Relaxed structures from a DFT study of an As vacancy near the interface of pseudomorphic Al0.25Ga0.75As on GaAs(001)

They can include metastable forms and reference structures, such as a clean host or a free molecule. Learned potentials proposed many of the starting structures, and made any amorphous part.

A periodic cell (Al12As95Ga84, net moment 1 μB), relaxed in r2SCAN:
191
Lattice="11.3359 0 0 0 11.3359 0 0 0 34.0223" pbc="T T T"
As 1.409 1.392 0.679
As 7.077 1.399 0.688
As 4.25 4.238 0.685
As 9.915 4.236 0.684
As 1.41 7.066 0.688
As 7.077 7.065 0.682
As 4.248 9.904 0.684
As 9.918 9.905 0.686
Ga 5.666 2.824 2.111
Ga 11.333 2.818 2.105
Ga 2.833 5.656 2.11
Ga 8.499 5.656 2.109
Ga 5.666 8.49 2.107
Ga 11.335 8.491 2.111
Ga 2.832 11.324 2.108
Ga 8.501 11.325 2.11
As 4.247 1.409 3.528
As 9.916 1.409 3.528
As 1.412 4.242 3.525
As 7.081 4.245 3.529
As 4.248 7.078 3.528
As 9.915 7.077 3.528
As 1.413 9.913 3.529
As 7.08 9.912 3.527
Ga 2.832 2.832 4.948
Ga 8.501 2.832 4.948
Ga -0.001 5.665 4.948
Ga 5.667 5.666 4.949
Ga 2.833 8.5 4.949
Ga 8.501 8.5 4.949
Ga -0.001 11.334 4.95
Ga 5.667 11.334 4.949
As 1.414 1.42 6.368
As 7.082 1.42 6.368
As 4.247 4.253 6.367
As 9.916 4.254 6.368
As 1.414 7.088 6.368
As 7.082 7.088 6.368
As 4.248 9.921 6.368
As 9.916 9.922 6.368
Ga 2.833 0.008 7.79
Ga 8.502 0.008 7.79
Ga 0 2.842 7.789
Ga 5.667 2.842 7.789
Ga 2.834 5.676 7.789
Ga 8.501 5.676 7.789
Ga 0 8.511 7.79
Ga 5.667 8.509 7.789
As 4.248 1.429 9.208
As 9.917 1.43 9.209
As 1.414 4.263 9.207
As 7.082 4.264 9.209
As 4.249 7.097 9.209
As 9.916 7.098 9.207
As 1.414 9.934 9.211
As 7.083 9.931 9.207
Ga 0.001 0.022 10.634
Ga 5.669 0.017 10.627
Ga 2.834 2.851 10.629
Ga 8.502 2.852 10.63
Ga 0 5.686 10.627
Ga 5.668 5.686 10.632
Ga 2.835 8.519 10.63
Ga 8.502 8.519 10.629
As 7.083 1.437 12.046
As 4.247 4.272 12.049
As 9.917 4.275 12.047
As 1.414 7.106 12.046
As 4.251 9.941 12.048
As 9.916 9.941 12.048
As 1.417 1.445 12.056
As 7.083 7.108 12.051
Ga 2.839 0.026 13.47
Ga 8.502 0.027 13.469
Ga 0.001 2.872 13.476
Ga 5.667 2.857 13.466
Ga 2.832 5.694 13.469
Ga 8.505 5.695 13.471
Ga 0.001 8.53 13.467
Ga 5.669 8.53 13.473
As 4.254 1.446 14.893
As 9.92 1.447 14.884
As 1.41 4.299 14.903
As 7.084 4.276 14.882
As 4.245 7.116 14.886
As 9.919 7.121 14.889
As 1.418 9.948 14.884
As 7.084 9.952 14.894
Ga 0.008 0.038 16.302
Ga 5.673 0.036 16.323
Ga 2.827 2.864 16.305
Ga 8.504 2.866 16.304
Ga 0.003 5.735 16.333
Ga 5.666 5.697 16.295
Ga 2.832 8.535 16.311
Ga 8.508 8.54 16.313
As 1.417 1.446 17.727
As 7.103 1.449 17.74
As 4.244 4.288 17.71
As 9.919 4.29 17.717
As 7.079 7.118 17.712
As 4.24 9.956 17.731
As 9.932 9.965 17.729
As 1.408 7.172 17.772
Ga 0 2.877 19.134
Ga 5.655 2.871 19.128
Ga 2.83 5.701 19.136
Ga 8.502 5.712 19.126
Ga 5.664 8.534 19.131
Ga 2.828 0.031 19.168
Ga 8.536 0.035 19.165
Ga 0.011 8.63 19.225
As 7.062 4.299 20.528
As 9.926 7.126 20.549
As 7.096 9.941 20.55
As 4.245 1.453 20.558
As 9.952 1.47 20.593
As 1.43 4.263 20.55
As 4.23 7.134 20.552
As 1.379 10.118 20.718
Al 5.686 0.046 21.939
Ga 8.479 2.887 21.931
Al 11.324 5.667 21.935
Ga 2.718 2.741 22.037
Al 5.64 5.689 21.953
Ga 2.776 8.529 21.959
Ga 8.529 8.545 21.969
Al 0.07 0.369 22.283
As 4.232 4.231 23.34
As 4.284 9.9 23.335
As 7.111 1.415 23.369
As 9.955 4.206 23.351
As 1.412 7.061 23.369
As 7.115 7.072 23.354
As 9.958 9.984 23.372
Ga 0.063 2.396 24.355
Ga 5.686 2.846 24.735
Ga 11.314 8.48 24.746
Ga 2.803 5.59 24.782
Ga 8.531 5.626 24.777
Ga 5.682 8.441 24.801
Ga 8.493 11.302 24.818
Ga 3.052 11.107 25.003
As 1.337 4.034 26.002
As 4.279 1.443 26.212
As 9.94 1.399 26.161
As 7.09 4.232 26.195
As 4.225 7.035 26.188
As 9.928 7.057 26.192
As 1.383 9.874 26.22
As 7.072 9.874 26.213
Al 0.013 5.537 27.496
Al 11.308 -0.001 27.615
Ga 2.774 2.83 27.585
Ga 8.523 2.808 27.592
Al 5.662 5.64 27.606
Ga 2.841 8.443 27.639
Ga 8.505 8.461 27.625
Al 5.676 11.298 27.627
As 1.41 1.386 29.032
As 7.093 1.392 29.02
As 4.235 4.219 29.007
As 9.929 4.226 29.014
As 1.389 6.99 28.977
As 7.075 7.049 29.032
As 4.245 9.893 29.037
As 9.922 9.889 29.029
Ga 5.658 2.804 30.434
Ga 11.332 2.809 30.448
Ga 2.829 5.635 30.438
Ga 8.506 5.637 30.441
Ga 11.333 8.441 30.421
Ga 5.668 8.474 30.456
Ga 2.825 11.309 30.456
Ga 8.502 11.307 30.451
As 4.246 1.394 31.868
As 9.915 1.395 31.869
As 1.414 4.227 31.869
As 7.079 4.223 31.857
As 4.241 7.058 31.864
As 9.914 7.056 31.868
As 1.407 9.873 31.853
As 7.082 9.896 31.872
Ga 2.832 2.814 33.293
Ga 8.495 2.814 33.29
Al 5.666 5.645 33.278
Al 11.335 5.646 33.287
Ga 2.83 8.479 33.291
Ga 8.502 8.481 33.292
Al 5.665 11.318 33.287
Al 11.334 11.305 33.276

A periodic cell (Al12As95Ga84, net moment 1 μB), relaxed in r2SCAN:
191
Lattice="11.3359 0 0 0 11.3359 0 0 0 34.0223" pbc="T T T"
As 1.391 1.41 0.679
As 7.065 1.41 0.687
As 9.903 4.248 0.683
As 4.237 4.251 0.684
As 1.398 7.078 0.687
As 7.063 7.078 0.682
As 4.235 9.915 0.684
As 9.903 9.918 0.685
Ga 8.489 -0.001 2.11
Ga 5.655 2.834 2.109
Ga 11.323 2.832 2.108
Ga 2.822 5.666 2.11
Ga 8.488 5.667 2.107
Ga 5.655 8.5 2.108
Ga 11.323 8.501 2.109
Ga 2.817 11.334 2.104
As 4.241 1.412 3.525
As 9.912 1.413 3.528
As 1.408 4.248 3.527
As 7.076 4.248 3.527
As 4.244 7.081 3.528
As 9.911 7.081 3.527
As 1.408 9.916 3.527
As 7.076 9.915 3.527
Ga 5.664 0 4.947
Ga 11.333 0 4.949
Ga 2.83 2.833 4.947
Ga 8.499 2.834 4.948
Ga 5.665 5.668 4.949
Ga 11.333 5.668 4.949
Ga 2.831 8.502 4.948
Ga 8.499 8.501 4.948
As 1.419 1.414 6.367
As 7.087 1.414 6.367
As 4.252 4.248 6.367
As 9.92 4.248 6.368
As 1.419 7.083 6.367
As 7.086 7.082 6.367
As 4.252 9.916 6.367
As 9.921 9.916 6.367
Ga 2.841 0 7.788
Ga 8.51 0.001 7.789
Ga 0.007 2.834 7.789
Ga 5.675 2.834 7.788
Ga 2.841 5.668 7.788
Ga 8.508 5.668 7.788
Ga 0.007 8.503 7.789
Ga 5.675 8.502 7.788
As 4.262 1.415 9.207
As 9.932 1.415 9.21
As 1.428 4.249 9.207
As 7.096 4.249 9.208
As 4.263 7.082 9.208
As 9.93 7.083 9.207
As 1.429 9.918 9.209
As 7.096 9.916 9.207
Ga 0.021 0.002 10.634
Ga 5.685 0.001 10.626
Ga 2.85 2.834 10.628
Ga 8.518 2.835 10.629
Ga 0.015 5.669 10.627
Ga 5.685 5.669 10.631
Ga 2.851 8.503 10.629
Ga 8.518 8.502 10.628
As 7.105 1.415 12.046
As 4.271 4.248 12.048
As 9.94 4.252 12.047
As 1.436 7.083 12.046
As 4.274 9.918 12.046
As 9.94 9.916 12.047
As 1.444 1.418 12.055
As 7.106 7.084 12.05
Ga 2.871 0.002 13.475
Ga 8.529 0.002 13.466
Ga 0.025 2.84 13.47
Ga 5.692 2.832 13.468
Ga 2.856 5.668 13.466
Ga 8.529 5.67 13.472
Ga 0.026 8.502 13.469
Ga 5.694 8.506 13.47
As 4.298 1.411 14.902
As 9.947 1.418 14.883
As 7.114 4.245 14.885
As 1.445 4.255 14.892
As 4.275 7.085 14.881
As 9.951 7.085 14.894
As 1.446 9.921 14.883
As 7.12 9.919 14.889
Ga 0.037 0.008 16.302
Ga 5.734 0.003 16.332
Ga 2.863 2.827 16.304
Ga 8.534 2.832 16.31
Ga 0.035 5.674 16.322
Ga 5.696 5.666 16.294
Ga 2.865 8.505 16.302
Ga 8.539 8.508 16.313
As 1.444 1.418 17.726
As 4.287 4.244 17.709
As 9.955 4.24 17.73
As 1.448 7.104 17.738
As 7.117 7.079 17.711
As 4.29 9.919 17.716
As 9.964 9.932 17.728
As 7.171 1.408 17.771
Ga 2.876 0 19.133
Ga 5.701 2.83 19.134
Ga 2.87 5.657 19.125
Ga 8.533 5.665 19.13
Ga 5.711 8.503 19.126
Ga 8.629 0.011 19.225
Ga 0.029 2.828 19.167
Ga 0.034 8.537 19.165
As 4.262 1.43 20.549
As 4.298 7.062 20.527
As 9.94 7.097 20.549
As 7.125 9.927 20.549
As 1.451 4.248 20.555
As 7.133 4.23 20.552
As 1.469 9.953 20.593
As 10.117 1.379 20.718
Al 0.043 5.687 21.938
Ga 2.886 8.479 21.93
Al 5.665 11.324 21.935
Ga 2.741 2.722 22.029
Ga 8.529 2.776 21.958
Al 5.688 5.64 21.952
Ga 8.544 8.53 21.969
Al 0.372 0.072 22.285
As 4.229 4.232 23.339
As 9.899 4.284 23.335
As 7.059 1.412 23.368
As 1.413 7.111 23.368
As 7.071 7.114 23.354
As 4.205 9.954 23.351
As 9.983 9.959 23.371
Ga 2.395 0.059 24.358
Ga 2.844 5.686 24.735
Ga 8.479 11.314 24.746
Ga 5.589 2.803 24.781
Ga 8.44 5.681 24.801
Ga 5.625 8.53 24.776
Ga 11.3 8.493 24.817
Ga 11.11 3.049 25
As 4.033 1.337 26.002
As 9.873 1.383 26.219
As 7.033 4.225 26.187
As 1.442 4.28 26.211
As 4.23 7.09 26.195
As 9.873 7.072 26.213
As 1.397 9.938 26.162
As 7.056 9.928 26.191
Al 5.535 0.013 27.495
Ga 2.828 2.774 27.585
Ga 8.441 2.841 27.638
Al 5.638 5.662 27.605
Al 11.297 5.676 27.627
Ga 2.806 8.522 27.592
Ga 8.459 8.505 27.624
Al 11.333 11.309 27.615
As 1.385 1.411 29.032
As 6.989 1.389 28.976
As 4.217 4.235 29.007
As 9.892 4.245 29.036
As 1.39 7.093 29.02
As 7.048 7.075 29.031
As 4.224 9.93 29.013
As 9.887 9.922 29.028
Ga 5.634 2.83 30.437
Ga 2.803 5.658 30.434
Ga 5.636 8.506 30.441
Ga 2.808 11.333 30.447
Ga 8.44 11.333 30.421
Ga 11.308 2.825 30.456
Ga 8.473 5.668 30.455
Ga 11.306 8.503 30.45
As 4.226 1.414 31.869
As 9.871 1.408 31.853
As 1.392 4.247 31.868
As 7.057 4.241 31.863
As 4.222 7.079 31.857
As 9.895 7.083 31.872
As 1.394 9.915 31.869
As 7.054 9.915 31.867
Al 5.645 -0.001 33.286
Ga 2.813 2.833 33.292
Ga 8.478 2.831 33.291
Al 5.644 5.667 33.278
Al 11.316 5.666 33.287
Ga 2.812 8.496 33.29
Ga 8.48 8.503 33.292
Al 11.304 11.335 33.275

A periodic cell (Al12As95Ga84, charge +1), relaxed in r2SCAN:
191
Lattice="11.3359 0 0 0 11.3359 0 0 0 34.0223" pbc="T T T"
As 1.415 1.437 0.684
As 7.084 1.431 0.694
As 4.256 4.273 0.692
As 9.925 4.272 0.69
As 1.416 7.099 0.693
As 7.084 7.101 0.688
As 4.258 9.939 0.69
As 9.923 9.94 0.691
Ga 2.834 0.017 2.111
Ga 8.502 0.013 2.117
Ga 0 2.848 2.115
Ga 5.668 2.848 2.116
Ga 2.834 5.681 2.117
Ga 8.502 5.682 2.114
Ga -0.001 8.516 2.116
Ga 5.669 8.515 2.115
As 4.253 1.426 3.53
As 9.922 1.426 3.531
As 1.419 4.26 3.532
As 7.087 4.261 3.53
As 4.255 7.094 3.531
As 9.921 7.093 3.531
As 1.419 9.931 3.528
As 7.087 9.928 3.532
Ga 2.834 8.508 4.949
Ga 0.001 0.005 4.95
Ga 5.668 0.005 4.951
Ga 2.834 2.839 4.95
Ga 8.502 2.839 4.95
Ga 0 5.673 4.951
Ga 5.669 5.673 4.951
Ga 8.502 8.507 4.95
As 1.42 1.417 6.368
As 7.088 1.417 6.368
As 4.254 4.251 6.368
As 9.922 4.251 6.369
As 1.42 7.085 6.368
As 7.088 7.085 6.368
As 4.254 9.919 6.368
As 9.922 9.919 6.367
Ga 0.002 2.83 7.786
Ga 5.668 2.83 7.787
Ga 2.835 5.663 7.787
Ga 8.503 5.664 7.786
Ga 0.001 8.498 7.786
Ga 5.669 8.498 7.786
Ga 2.835 11.332 7.786
Ga 8.503 11.332 7.786
As 4.254 1.408 9.207
As 9.923 1.408 9.206
As 1.421 4.24 9.208
As 7.088 4.243 9.205
As 4.255 7.076 9.205
As 9.922 7.077 9.206
As 1.421 9.911 9.205
As 7.089 9.91 9.206
Ga 2.836 2.819 10.626
Ga 8.504 2.822 10.62
Ga 0.001 5.655 10.621
Ga 5.67 5.655 10.622
Ga 2.835 8.489 10.619
Ga 8.503 8.488 10.623
Ga 0.002 11.323 10.622
Ga 5.67 11.323 10.621
As 7.089 1.401 12.04
As 4.256 4.234 12.044
As 9.921 4.234 12.043
As 1.421 7.069 12.04
As 7.088 7.066 12.047
As 4.256 9.9 12.042
As 9.924 9.902 12.043
As 1.421 1.395 12.051
Ga -0.001 2.815 13.458
Ga 5.673 2.812 13.457
Ga 2.835 5.648 13.454
Ga 8.503 5.644 13.461
Ga 0.004 8.48 13.456
Ga 5.667 8.48 13.459
Ga 2.838 11.306 13.463
Ga 8.504 11.317 13.453
As 4.257 1.392 14.878
As 9.918 1.394 14.881
As 1.421 4.23 14.877
As 7.09 4.222 14.888
As 4.253 7.056 14.883
As 9.926 7.06 14.879
As 1.427 9.877 14.89
As 7.09 9.896 14.875
Ga 2.839 2.81 16.287
Ga 8.504 2.804 16.307
Ga 0.003 5.64 16.293
Ga 5.665 5.635 16.295
Ga 2.835 8.449 16.316
Ga 8.501 8.472 16.284
Ga 0.01 11.311 16.279
Ga 5.671 11.306 16.288
As 1.419 1.393 17.704
As 7.071 1.39 17.729
As 4.248 4.218 17.724
As 9.933 4.222 17.723
As 7.087 7.051 17.707
As 4.256 9.888 17.712
As 9.933 9.89 17.697
As 1.431 7.004 17.755
Ga 2.86 0.002 19.105
Ga 0.045 2.831 19.134
Ga 8.504 5.638 19.119
Ga 5.666 8.459 19.116
Ga 11.329 8.452 19.104
Ga 8.502 11.29 19.101
Ga 5.644 2.809 19.154
Ga 2.829 5.556 19.21
As 9.909 1.435 20.532
As 7.084 4.229 20.549
As 9.937 7.039 20.546
As 1.461 9.88 20.516
As 7.109 9.87 20.525
As 4.229 1.382 20.59
As 4.246 7.051 20.551
As 1.464 4.073 20.701
Al 11.156 11.12 21.747
Al 0.048 5.634 21.945
Ga 8.498 8.449 21.944
Al 5.691 11.29 21.915
Ga 8.464 2.803 21.98
Al 5.638 5.618 21.959
Ga 2.86 8.479 21.979
Ga 2.757 2.486 22.282
As 9.895 4.272 23.345
As 7.038 1.413 23.375
As 4.213 4.196 23.379
As 1.41 7.086 23.375
As 7.043 7.081 23.366
As 9.9 9.903 23.396
As 4.233 9.966 23.352
Ga 2.765 0.338 24.447
Ga 8.464 0.022 24.769
Ga 5.672 2.879 24.825
Ga 2.857 5.688 24.765
Ga 8.489 5.721 24.811
Ga 0.046 8.542 24.809
Ga 5.644 8.542 24.791
Ga 11.133 3.07 25.016
As 1.473 10.099 26.046
As 4.212 1.444 26.154
As 9.89 1.406 26.22
As 1.457 4.296 26.237
As 7.097 4.291 26.22
As 4.242 7.117 26.199
As 9.931 7.131 26.203
As 7.082 9.936 26.203
Ga 2.83 8.614 27.545
Al 0.04 0.014 27.598
Al 5.638 0.025 27.583
Ga 2.854 2.832 27.65
Al 5.664 5.707 27.626
Al 11.329 5.722 27.64
Ga 8.504 8.531 27.639
Ga 8.486 2.88 27.662
As 1.41 1.437 29.044
As 7.058 1.432 29.021
As 4.255 4.287 29.037
As 9.931 4.287 29.048
As 7.082 7.111 29.041
As 1.428 7.165 28.994
As 4.25 9.959 29.025
As 9.936 9.958 29.021
Ga 8.501 0.029 30.447
Ga 2.832 5.722 30.438
Ga 2.833 0.025 30.465
Ga 0.004 2.861 30.472
Ga 5.665 2.863 30.465
Ga 8.499 5.697 30.471
Ga 0.001 8.535 30.456
Ga 5.663 8.533 30.456
As 4.25 1.442 31.877
As 9.913 1.442 31.873
As 1.424 4.292 31.863
As 7.087 4.272 31.879
As 4.25 7.115 31.872
As 9.923 7.115 31.873
As 1.419 9.941 31.879
As 7.088 9.946 31.867
Al 5.67 0.022 33.293
Al 11.332 0.022 33.293
Ga 2.834 2.865 33.297
Ga 8.501 2.854 33.307
Al 0.001 5.692 33.293
Al 5.665 5.69 33.292
Ga 2.833 8.523 33.306
Ga 8.501 8.526 33.3

A periodic cell (Al12As95Ga84, charge +1), relaxed in r2SCAN:
191
Lattice="11.3359 0 0 0 11.3359 0 0 0 34.0223" pbc="T T T"
As 1.39 1.41 0.684
As 7.064 1.409 0.694
As 9.903 4.248 0.69
As 4.236 4.251 0.691
As 1.397 7.077 0.694
As 7.062 7.077 0.688
As 4.235 9.915 0.69
As 9.902 9.918 0.692
Ga 5.654 2.832 2.115
Ga 11.321 2.831 2.115
Ga 2.821 5.665 2.117
Ga 8.487 5.666 2.113
Ga 5.654 8.499 2.115
Ga 11.322 8.5 2.116
Ga 2.816 11.333 2.11
Ga 8.488 11.334 2.117
As 4.239 1.411 3.529
As 9.91 1.412 3.532
As 1.406 4.246 3.531
As 7.075 4.247 3.531
As 4.242 7.08 3.532
As 9.909 7.079 3.531
As 1.406 9.915 3.531
As 7.074 9.914 3.531
Ga 2.828 2.831 4.949
Ga 2.829 8.5 4.95
Ga 8.497 8.499 4.95
Ga 5.662 11.334 4.95
Ga 8.497 2.832 4.95
Ga 5.663 5.666 4.951
Ga 11.331 5.665 4.951
Ga 11.331 11.334 4.951
As 1.416 1.412 6.368
As 7.084 1.412 6.368
As 4.25 4.246 6.368
As 9.918 4.246 6.369
As 1.417 7.081 6.369
As 7.085 7.08 6.368
As 4.25 9.914 6.369
As 9.918 9.914 6.368
Ga 0.004 2.831 7.786
Ga 5.672 2.832 7.786
Ga 2.839 5.666 7.786
Ga 8.506 5.666 7.785
Ga 0.004 8.5 7.786
Ga 5.672 8.499 7.785
Ga 2.838 11.334 7.785
Ga 8.507 11.334 7.786
As 4.259 1.413 9.205
As 9.93 1.412 9.208
As 1.426 4.246 9.206
As 7.093 4.247 9.206
As 4.26 7.08 9.206
As 9.927 7.081 9.205
As 1.426 9.915 9.207
As 7.094 9.914 9.206
Ga 2.848 2.832 10.622
Ga 8.515 2.832 10.621
Ga 0.013 5.666 10.619
Ga 5.682 5.666 10.623
Ga 2.848 8.5 10.621
Ga 8.515 8.499 10.622
Ga 0.016 11.334 10.626
Ga 5.681 11.334 10.619
As 7.102 1.412 12.04
As 4.269 4.246 12.044
As 9.937 4.248 12.043
As 1.434 7.08 12.04
As 7.104 7.081 12.047
As 4.271 9.915 12.042
As 9.937 9.913 12.045
As 1.44 1.413 12.05
Ga 0.021 2.835 13.457
Ga 5.691 2.83 13.456
Ga 2.854 5.667 13.454
Ga 8.527 5.667 13.46
Ga 0.022 8.495 13.457
Ga 5.692 8.503 13.458
Ga 2.865 11.333 13.462
Ga 8.521 11.334 13.454
As 4.293 1.408 14.89
As 9.941 1.414 14.876
As 7.113 4.244 14.879
As 1.442 4.251 14.881
As 4.274 7.083 14.876
As 9.947 7.08 14.889
As 1.443 9.913 14.877
As 7.115 9.916 14.885
Ga 5.721 0 16.315
Ga 2.862 2.827 16.281
Ga 8.534 2.832 16.295
Ga 0.032 5.665 16.305
Ga 5.7 5.67 16.279
Ga 2.866 8.504 16.29
Ga 8.535 8.504 16.3
Ga 0.023 11.329 16.282
As 1.438 1.411 17.699
As 4.286 4.243 17.696
As 9.953 4.239 17.727
As 1.44 7.102 17.726
As 7.116 7.079 17.709
As 4.285 9.919 17.716
As 9.957 9.924 17.726
As 7.169 1.399 17.754
Ga 0.009 2.785 19.132
Ga 5.73 2.847 19.097
Ga 2.887 5.683 19.093
Ga 8.533 5.666 19.122
Ga 5.711 8.504 19.119
Ga 2.828 11.314 19.106
Ga 8.615 0.001 19.211
Ga 0.026 8.525 19.157
As 4.295 1.38 20.506
As 1.406 4.268 20.518
As 4.298 7.069 20.531
As 7.136 4.232 20.551
As 9.942 7.086 20.551
As 1.452 9.94 20.596
As 7.119 9.925 20.552
As 10.095 1.372 20.705
Ga 3.105 3.073 21.708
Al 5.727 5.678 21.946
Ga 2.887 8.486 21.935
Ga 8.531 2.782 21.959
Al 0.029 5.696 21.975
Ga 8.549 8.529 21.962
Al 5.681 11.307 21.975
Al 0.301 0.042 22.258
As 9.903 4.269 23.35
As 7.074 1.412 23.374
As 4.286 4.287 23.405
As 1.412 7.123 23.373
As 7.088 7.127 23.371
As 9.968 9.948 23.392
As 4.196 9.955 23.368
Ga 2.426 0.091 24.405
Ga 5.624 2.773 24.818
Ga 2.805 5.709 24.774
Ga 8.45 5.679 24.814
Ga 5.624 8.532 24.791
Ga 11.298 8.493 24.837
Ga 8.477 11.313 24.773
Ga 11.11 3.019 25.012
As 4.046 1.344 26.03
As 9.863 1.38 26.241
As 7.04 4.232 26.202
As 1.434 4.264 26.22
As 4.232 7.091 26.204
As 9.875 7.071 26.225
As 7.054 9.924 26.204
As 1.397 9.952 26.158
Al 5.546 0.009 27.523
Ga 2.83 2.78 27.613
Al 5.637 5.662 27.624
Al 11.297 5.673 27.642
Ga 2.809 8.531 27.601
Ga 8.461 8.503 27.643
Al 11.332 11.311 27.631
Ga 8.44 2.844 27.663
As 1.385 1.41 29.042
As 6.99 1.391 28.993
As 4.219 4.238 29.022
As 9.893 4.247 29.049
As 1.391 7.098 29.021
As 7.048 7.075 29.042
As 4.223 9.931 29.024
As 9.889 9.921 29.038
Ga 2.803 5.665 30.446
Ga 8.444 11.333 30.438
Ga 5.633 2.829 30.457
Ga 11.308 2.825 30.472
Ga 8.472 5.668 30.471
Ga 5.635 8.505 30.456
Ga 11.306 8.501 30.464
Ga 2.806 11.333 30.464
As 4.224 1.414 31.879
As 9.873 1.408 31.863
As 1.393 4.25 31.873
As 7.057 4.241 31.874
As 4.221 7.08 31.866
As 9.895 7.083 31.88
As 1.393 9.913 31.877
As 7.055 9.915 31.874
Ga 2.811 2.834 33.303
Ga 8.477 2.83 33.303
Al 5.643 5.666 33.289
Al 11.315 5.666 33.297
Ga 2.811 8.496 33.303
Ga 8.479 8.502 33.303
Al 5.645 11.334 33.296
Al 11.304 11.333 33.286

A periodic cell (Al12As95Ga84, charge +1), relaxed in r2SCAN:
191
Lattice="11.3359 0 0 0 11.3359 0 0 0 34.0223" pbc="T T T"
As 1.41 1.391 0.684
As 7.077 1.398 0.694
As 4.25 4.237 0.691
As 9.915 4.236 0.691
As 1.409 7.065 0.694
As 7.077 7.064 0.688
As 4.248 9.904 0.69
As 9.918 9.904 0.692
Ga 5.665 2.822 2.117
Ga 11.333 2.817 2.111
Ga 2.832 5.655 2.116
Ga 8.499 5.655 2.115
Ga 5.665 8.489 2.113
Ga 11.333 8.489 2.117
Ga 2.831 11.323 2.115
Ga 8.499 11.323 2.116
As 4.246 1.408 3.531
As 9.915 1.408 3.531
As 1.411 4.241 3.529
As 7.08 4.244 3.532
As 4.247 7.076 3.531
As 9.914 7.076 3.532
As 1.412 9.911 3.532
As 7.079 9.911 3.531
Ga 2.831 2.83 4.949
Ga 8.5 2.83 4.949
Ga 11.333 5.663 4.95
Ga 8.499 8.498 4.95
Ga 5.665 5.664 4.951
Ga 2.832 8.498 4.95
Ga 5.665 11.332 4.951
Ga 11.333 11.332 4.951
As 1.412 1.417 6.368
As 7.08 1.417 6.368
As 4.246 4.251 6.368
As 9.914 4.251 6.369
As 1.412 7.085 6.368
As 7.08 7.085 6.368
As 4.246 9.919 6.369
As 9.914 9.919 6.368
Ga 2.83 0.005 7.786
Ga 8.5 0.005 7.786
Ga 5.665 2.839 7.785
Ga 11.333 2.838 7.785
Ga 2.832 5.673 7.785
Ga 8.499 5.673 7.785
Ga 5.665 8.507 7.785
Ga 11.333 8.508 7.786
As 4.245 1.427 9.206
As 9.915 1.427 9.207
As 1.412 4.26 9.205
As 7.079 4.261 9.206
As 4.246 7.094 9.206
As 9.913 7.095 9.205
As 1.411 9.93 9.208
As 7.08 9.928 9.205
Ga 5.665 0.013 10.619
Ga 11.333 0.016 10.626
Ga 2.831 2.848 10.622
Ga 8.499 2.848 10.621
Ga 5.666 5.683 10.623
Ga 11.333 5.681 10.619
Ga 2.832 8.516 10.621
Ga 8.499 8.516 10.621
As 1.412 1.44 12.05
As 7.079 1.434 12.04
As 4.245 4.269 12.044
As 9.914 4.271 12.042
As 1.411 7.102 12.04
As 7.08 7.104 12.047
As 4.248 9.937 12.042
As 9.912 9.937 12.045
Ga 2.834 0.021 13.457
Ga 8.495 0.022 13.457
Ga 5.666 2.854 13.454
Ga 11.332 2.866 13.462
Ga 2.83 5.692 13.456
Ga 8.503 5.692 13.458
Ga 5.666 8.527 13.46
Ga 11.333 8.521 13.454
As 4.25 1.442 14.881
As 9.912 1.443 14.876
As 1.407 4.294 14.89
As 7.082 4.274 14.876
As 4.243 7.113 14.879
As 9.915 7.115 14.885
As 1.413 9.941 14.876
As 7.08 9.948 14.889
Ga 5.664 0.032 16.304
Ga 11.328 0.023 16.282
Ga 2.826 2.862 16.281
Ga 8.502 2.866 16.29
Ga -0.001 5.721 16.315
Ga 5.67 5.7 16.279
Ga 2.831 8.534 16.295
Ga 8.503 8.535 16.299
As 1.411 1.438 17.699
As 7.1 1.44 17.726
As 4.242 4.286 17.696
As 9.918 4.285 17.716
As 7.078 7.116 17.709
As 4.238 9.953 17.727
As 9.922 9.957 17.725
As 1.398 7.169 17.754
Ga 2.784 0.009 19.132
Ga 11.313 2.828 19.105
Ga 5.682 2.887 19.093
Ga 2.846 5.73 19.098
Ga 8.503 5.711 19.119
Ga 5.665 8.534 19.122
Ga 8.524 0.026 19.156
Ga 0 8.614 19.21
As 4.267 1.406 20.519
As 1.379 4.295 20.506
As 7.068 4.298 20.531
As 9.938 1.453 20.595
As 4.232 7.136 20.551
As 9.924 7.119 20.552
As 7.085 9.942 20.551
As 1.371 10.094 20.703
Ga 3.072 3.104 21.71
Ga 8.486 2.888 21.936
Al 5.678 5.727 21.945
Al 5.696 0.03 21.976
Al 11.307 5.681 21.975
Ga 2.781 8.531 21.959
Ga 8.528 8.549 21.962
Al 0.039 0.298 22.253
As 4.268 9.904 23.35
As 7.123 1.413 23.373
As 9.956 4.196 23.369
As 4.286 4.287 23.406
As 1.411 7.074 23.375
As 7.127 7.088 23.371
As 9.947 9.968 23.392
Ga 0.095 2.427 24.405
Ga 5.709 2.807 24.774
Ga 2.774 5.626 24.819
Ga 8.532 5.624 24.791
Ga 5.679 8.452 24.814
Ga 11.312 8.477 24.773
Ga 8.494 11.3 24.837
Ga 3.02 11.11 25.014
As 1.344 4.048 26.032
As 4.264 1.436 26.221
As 9.953 1.4 26.157
As 7.091 4.233 26.204
As 4.232 7.042 26.202
As 9.923 7.055 26.205
As 1.379 9.865 26.241
As 7.071 9.877 26.224
Al 0.009 5.548 27.524
Ga 2.78 2.833 27.614
Ga 8.531 2.81 27.601
Al 5.662 5.639 27.624
Ga 8.503 8.463 27.643
Al 5.673 11.298 27.642
Al 11.31 11.335 27.631
Ga 2.844 8.442 27.664
As 1.41 1.386 29.043
As 7.098 1.393 29.021
As 4.238 4.222 29.022
As 9.93 4.225 29.025
As 1.391 6.992 28.994
As 7.075 7.049 29.042
As 4.246 9.894 29.049
As 9.921 9.891 29.038
Ga 5.665 2.805 30.446
Ga 11.333 8.446 30.438
Ga 11.333 2.808 30.464
Ga 2.829 5.635 30.457
Ga 8.505 5.637 30.456
Ga 5.668 8.473 30.471
Ga 2.825 11.31 30.472
Ga 8.501 11.308 30.464
As 4.25 1.395 31.873
As 9.913 1.395 31.877
As 1.413 4.226 31.879
As 7.08 4.223 31.867
As 4.241 7.059 31.874
As 9.914 7.057 31.874
As 1.408 9.874 31.863
As 7.083 9.896 31.88
Ga 2.834 2.813 33.303
Ga 8.496 2.813 33.303
Al 5.666 5.645 33.289
Al 11.334 5.646 33.297
Ga 2.829 8.479 33.304
Ga 8.502 8.481 33.303
Al 5.665 11.317 33.297
Al 11.333 11.305 33.286
